With r2SCAN meta-GGA, we obtain for missing O atom with F added, near the boundary of amorphous La2O3 on amorphous SiO2 (6.1 Å into the amorphous La2O3 from interface 1) (remark: one site in one model; includes a wider rearrangement of the stack; not checked against measurements) an E_bind of F (isolated-atom reference, positive = stable against loss of the atom), same charge +1 with and without the atom of 7.18 eV and an Eb(F) at EF = EC of a-La2O3 (vs. free F atom, Eb > 0 means bound) of 6.12 eV.

Calculations on S randomly substituted for Mo in Mo in Im-3m, No. 229 (6.0 per 100 lattice sites) with DFT (PBEsol) yield a minimum interatomic distance r_min for S-S pairs of 3.10 Å, a smallest separation between any sulfur atom and its nearest molybdenum neighbour of 2.37 Å and a minimum interatomic distance r_min for Mo-Mo pairs of 2.60 Å.

Calculations on V_O near the interfaces of SiO2 on the two polar faces of 4H-SiC (3.1 Å into the amorphous SiO2 from interface 1, the Si face, (0001), of 4H-SiC against SiO2, total charge 0, reaction: Si-Si + a free H atom → Si• + H-Si, or a bridge of H) with LC-ωPBE (remark: one path at one site in one model; the reactants have a lower arrangement; not checked against measurements) yield an initial-state total energy relative to the neutral site and atomic H in vacuum of 0.37 eV.

With r2SCAN with half a core hole, we obtain for the O atom (of those within 4 Å) whose 1s level changes most at an O vacancy (charge +2) in In-Ga-Zn oxide (amorphous, 1:3:2 metal atomic ratio) (remark: such values missed their lab check; a learned potential made the glass; some sites include a lasting rearrangement of the glass) a mean O K-edge absorption onset over 33 sites (cross-section threshold 0.25 Mb, 1 eV broadening, calibrated to the measured ZnO peak) of 532.10 eV, an O K-edge XANES onset energy (minimum across 33 sites, 0.25 Mb cross-section criterion, 1 eV broadening, energy scale aligned with the measured ZnO peak) of 531.11 eV, an O K-edge onset (σ = 0.25 Mb, 1 eV broadening, calibrated to expt. ZnO peak, max. of 33 sites) of 533.27 eV and an O K-edge onset std. dev. (1σ, 33 sites) of 0.54 eV.

With ωB97X-D3(BJ), we obtain for the gas-phase silylation NbH3Cp2 + Si2H6 → NbH2(SiH3)Cp2 + SiH4 an entropy of reaction at 298 K and 1 bar of -27.4 J/(mol K) and a change in zero-point energy on reaction of 2.8 kJ/mol.

With optB86b-vdW, we obtain for ZrSSe (Se-Zr-S from the top) on ZrS2 in the AbC CbA stacking (sites lettered from the bottom, anions in capitals, strained to a common lattice) (remark: not checked against measurements; sensitive to the choice of valence shells) a relative stacking energy (AbC AcB set to zero) of 59.96 meV per unit cell and a van der Waals gap (distance between facing atomic planes) of 3.448 Å.

Calculations on an O atom (of a hydroxyl; neighbours Ga at 1.92 Å (which has 4 O), Ga at 2.17 Å (5 O), In at 2.37 Å (6 O); H at 0.994 Å; 0.99 Å from the defect) at interstitial H (charge +1; as a hydroxyl; nearest metals Ga at 2.2 Å, Ga at 2.5 Å, In at 2.7 Å, In at 2.8 Å and Ga at 2.8 Å) in indium gallium oxide (amorphous, 2 In per 1 Ga) with HSE06 ΔSCF on r2SCAN geometries (remark: a learned potential made the glass; without the cell's charged background, about 0.2 eV higher per unit of positive charge) yield a ΔBE(O 1s) relative to the O mean in the defect-free film of 1.65 eV.

With r2SCAN+rVV10, we obtain for the reaction Si-N + HCl → Si-Cl + H-N of one molecule with one Si-N bond in amorphous Si4O5N2 network (at one 1.73 Å bond picked as typical, with the attacked Si bonded to 2 O and 2 N, and the leaving N to 3 Si at angles of 107° and 129° to the bond) (remark: this method missed its lab check on reaction energies; a learned potential made the glass; the attacked bond doesn't fully break) an energy of reaction from the separated gas molecule and glass, negative when energetically favored of 1.12 eV.